Simulation summary

[PET-MAD-S 1.6 (machine-learned potential)] Al2Ba3GeSi in Imm2, no. 44: atomic volume = 31.7 Å³/atom
[HSE06 hybrid DFT] ordered W0.5Mo0.5GeSi in P4/mmm, no. 123, (110) facet, 6.9 Å thick layer: theoretical E_gap = 0.00 eV
[r2SCAN+D3(BJ)] gold(II) fluoride in Cmce, no. 64: DOS near E_F (about ±0.2 eV) = 0.450 states/eV per atom
[DFT (PBEsol)] ordered Hf0.6Zr0.4S1.8Te0.2, isolated sheet: unit-cell parameter a = 3.610 Å, lattice parameter b = 15.87 Å, thickness between the outermost atoms = 3.501 Å
[MACE-MPA-0 (machine-learned potential)] AlCo3Nb2 in P63/mmc, no. 194: atomic volume = 13.2 Å³/atom
[HSE06 hybrid DFT] NaAuCo2O4 in C2/m: volumetric mass density = 7.665 g/cm^3, average nearest-neighbor distance ⟨d_NN⟩ = 1.941 Å, unit-cell parameter a = 24.60 Å, lattice parameter b = 2.887 Å, unit cell dimension c = 4.998 Å, angle β between the conventional lattice vectors a and c = 101.2 deg
[DFT (PBEsol)] Zn3SeTe2 in Pmm2, Bi substituting for Te (site 2 of 3), 1 in 8: substitution energy E_sub = 1.80 eV
[DFT (PBEsol)] Ba2LaTaO6 in R-3, Pb substituting for Ta, 1 in 4: total spin moment m_s of the cell = 1 μB, max. atomic spin moment m_s = 0.123 μB
[optB88-vdW] ZnCd6S7 in I-4m2, no. 119, neutral vacancy on the S sublattice (site 3 of 4), 28-atom cell, μ_i = μ_i(pure element): formation enthalpy = 2.66 eV
[HSE06 hybrid DFT] Ga2Si2O7 in P21/c, no. 14, (010) facet, 9.4 Å thick layer: theoretical E_gap = 4.49 eV
[PET-OMat-S (machine-learned potential)] K2Mg2AsBi in P4mm: c44 = 11.43 GPa, Poisson's ratio from the Hill-averaged bulk and shear moduli = 0.229, speed of sound (longitudinal, polycrystalline) = 3.352 km/s, polycrystalline transverse sound velocity = 1.987 km/s, elastic-constant Debye temperature T_D = 208.4 K
[MS0] TaWSi4 in P4/mmm (remark: doubtful: it includes the strain energy of another functional's geometry): ΔH_f = -0.17 eV atom⁻¹